{"formula": "KInH2O2", "sg": "Pm", "xc": "DFT (PBEsol)", "mean bond length between the In site and its 9 nearest neighbours [Å]": 2.673}